{"compound": "wurtzite GaN", "space_group": "P63mc", "system": "Ag on Ga's site, charge -1, spin 1/2, about C3v symmetry, nucleus: N with 3 Ga at 1.88 to 1.90 Å and 1 Ag at 2.20 Å, 3.53 Å from the atom with the most spin, mean of 3 alike", "method": "r2SCAN on HSE06 geometries", "remark": "in a test radical the isotropic part was over 25% off the all-electron value", "isotropic part of the nitrogen-14 hyperfine tensor [MHz]": 5.11, "axial part b of the ¹⁴N hyperfine interaction (A∥ = a_iso + 2b) [MHz]": 3.56}
{"compound": "α-cristobalite SiO2(101) surface with 4.9 single silanol groups per nm²", "system": "band of the antisymmetric In-O stretch of OH bonded to In (one mode per cell) at the reacting site before the step In-O-H* + HfCl4 → In-O-HfCl3* + HCl (earlier: InMe3 binds at O-H and loses Me as CH4, then H2O replaces the grafted group's Me with OH, releasing CH4 (twice)), 1.6 nm² supercell", "method": "rev-vdW-DF2", "remark": "such values missed their lab check in r2SCAN+rVV10", "wave number (harmonic) [cm⁻¹]": 552}
{"compound": "O_i near the interfaces of the ZrO2/SiO2/Si(001) stack", "system": "1.5 Å into the amorphous SiO2 from interface 3, the second interface of SiO2 with ZrO2, bonded to 1 O + 1 Si at charge 0, bonded to 2 Si at charge -2, Fermi level at the VBM of Si, against O2 molecules", "method": "HSE06", "remark": "one site in one model; not converged with the cell's size; not checked against measurements", "formation energy, charge state -1 [eV]": 0.71, "formation energy, charge state -2 [eV]": -0.58}
{"compound": "Nb2N", "space_group": "#162", "system": "Ir-on-N substitution (Ir(N)), lowest-energy inequivalent site, rich limits bounded by the elemental phases or spontaneous vacancy formation, competing compounds not considered", "method": "PBEsol on r2SCAN geometries", "remark": "not checked against measurements", "Ir impurity formation energy in the Nb-rich limit, referenced to bulk Ir [eV]": 3.84, "Ir impurity formation energy in the N-rich limit, referenced to bulk Ir [eV]": 7.05}
{"compound": "H2O adsorbed on Mo(321) precovered with 2.4 (Cp) per nm²", "system": "1.67 nm² cell", "method": "r2SCAN+rVV10//rev-vdW-DF2", "remark": "the same calculation in rev-vdW-DF2 missed its lab check on clean surfaces; the layer has a lower arrangement that the search missed; the clean surface's cell may differ in width", "adsorption energy difference from the bare surface (positive if weaker) [eV]": 0.26}
{"compound": "the reaction SiH3Cl* → SiH3* + Cl* on Ni/Si-terminated NiSi(111) precovered with 1.7 CH2CHCH2 per nm²", "system": "1.16 nm² cell", "method": "rev-vdW-DF2", "remark": "this method missed its lab check on clean surfaces' barriers", "E_a from the adsorbed reactant [eV]": 0.19, "reverse activation energy relative to the separately adsorbed products [eV]": 1.42, "apparent activation energy relative to the gas-phase reactant [eV]": -0.33}
{"compound": "diamond-cubic Ge", "system": "P–Sb defect pair (P(Ge)–Sb(Ge)), total magnetic moment 1 μB for q = +1 and 0 μB for q = 0", "method": "HISS", "remark": "one charge is never the lowest (negative U); it has rearranged away from the named sites; the pair isn't bound at some charges; one vibration describes it poorly; such barriers missed their lab check, and real ones can be far lower", "classical hole capture barrier at charge 0 from the configuration coordinate diagram [eV]": 0.03}
{"compound": "bare α-Al2O3(1-102) slab", "system": "ordered monolayer of the phosphonic acid C10H6F17O3P (R-PO(OH)2 → RPO3H* + H*, R = 1H,1H,2H,2H-perfluorodecyl, H* on a surface anion), Γ = 2.74 molecules nm⁻², 2/cell", "method": "rev-vdW-DF2", "remark": "this kind of calculation missed its lab check; protons moved, so the layer isn't quite the equation's product", "monolayer height, measured from the uncoated surface's highest atom to the molecules' highest atom with H omitted [Å]": 12.8}
{"compound": "unmodified palladium (111)", "system": "ordered monolayer of the phosphonic acid C10H6F17O3P (R-PO(OH)2 → RPO3H* + ½ H2, R = 1H,1H,2H,2H-perfluorodecyl), Γ = 3.81 molecules nm⁻², 1/cell", "method": "rev-vdW-DF2", "remark": "not checked against measurements; r2SCAN+rVV10's magnetism here may be an artefact", "SAM formation energy per molecule vs the unfunctionalized surface and gas-phase precursor (negative if exothermic) [eV]": -1.54, "SAM formation energy per area vs the unfunctionalized surface and gas-phase precursor (favorable when negative) [eV/nm²]": -5.9, "bare-surface work function Φ_0 [eV]": 5.60}
{"compound": "Ti substituting for Al at the Σ7 (321)[-111] symmetric tilt grain boundary in CsCl-type NiAl", "system": "one solute atom per 0.92 nm²", "method": "RPBE", "remark": "not checked against measurements", "Rice-Wang change in work of separation per solute atom, solute at its most stable site on either fracture surface (negative if embrittling) [eV]": 0.07}
{"compound": "amorphous Ga-Zn oxide (Ga:Zn = 2:1)", "system": "Ga atom (bonded to 4 O; 3.96 Å from the defect) at interstitial H (charge +1; as a hydroxyl; nearest metals Ga at 2.3 Å, Ga at 2.6 Å, Ga at 2.7 Å, Ga at 3.1 Å and Ga at 3.3 Å)", "method": "HSE06 on r2SCAN geometries", "remark": "such values missed their lab check; a learned potential made the glass; includes a lasting rearrangement of the glass", "⁷¹Ga C_Q [MHz]": -14.9}
{"compound": "amorphous In-Ga oxide (In:Ga = 1:5)", "system": "Ga atom (with a share of the trapped electrons; neighbours O at 1.93, 1.98, 2.03 and 2.31 Å; nearest metal In at 2.86 Å; 1.43 Å from the defect) at an O vacancy (charge 0; the missing O was bonded to 1 In and 2 Ga; nearest metals Ga at 1.4 Å, In at 1.7 Å, Ga at 2.6 Å, Ga at 3.5 Å and Ga at 3.5 Å)", "method": "LAK on r2SCAN geometries", "remark": "such values missed their lab check; a learned potential made the glass; includes a lasting rearrangement of the glass", "⁷¹Ga C_Q [MHz]": -25.2, "quadrupole asymmetry parameter η": 0.45}
{"compound": "Cu(111) (clean surface)", "system": "C atom (bonded to 2 H, C and P) of intact adsorbed BuPO3H2, surface concentration Γ = 0.67 nm⁻²", "method": "r2SCAN+rVV10", "shortest C–H bond [Å]": 1.09, "d_max(C–H) [Å]": 1.10, "C-C bond distance [Å]": 1.53, "carbon–phosphorus bond length [Å]": 1.78, "perpendicular height above the outermost heavy atom of the adsorbate-free substrate [Å]": 3.5}
{"compound": "H_i near a-SiO2 on β-Ga2O3(-201)", "system": "0.1 Å into the β-Ga2O3 from interface 2, bonded to 1 O at charge +1, bonded to 1 Ga at charge -1", "method": "HISS", "remark": "one site in one model; one charge is only metastable; the H stays a proton, with its electrons on the stack's own atoms; the same calculation in HSE06 missed its lab check", "defect transition energy (+1/0) measured upward from the top of the β-Ga2O3 valence band [eV]": 6.19}
{"compound": "hydroxylated monoclinic ZrO2(001), with 7.5 bridging OH per nm², after replacing 3.7 OH per nm² by F", "system": "reaction OH(surface) + 1/2 F2(g) → F(surface) + 1/2 O2(g) + 1/2 H2(g), surface unit cell of 1.07 nm²", "method": "rev-vdW-DF2//r2SCAN+rVV10", "remark": "not checked against measurements", "average reaction energy from zero to this coverage [eV]": -0.73}
{"compound": "substitutional Mn on a Si site at the C54 TiSi2(001)/Ti-terminated TiN(111) coincidence interface", "system": "energetically preferred site, 1.38 nm² of interface per solute atom, supercell of 7:19 surface unit cells, rotated 4.2°, strain on TiN -3.1% and -3.6%, cell setting with a shortest and c longest", "method": "r2SCAN", "remark": "an idealized interface, with no sites tried inside the TiN; the host has moments that may be an artifact; the interface was relaxed in a higher electronic state", "distance between the manganese solute and its closest silicon neighbor [Å]": 2.26, "distance between the manganese solute and its closest titanium neighbor [Å]": 2.51, "magnetic moment of the Mn solute (Hirshfeld) [μB]": 1.36, "volume of the Voronoi polyhedron around the Mn solute [Å3]": 12.7}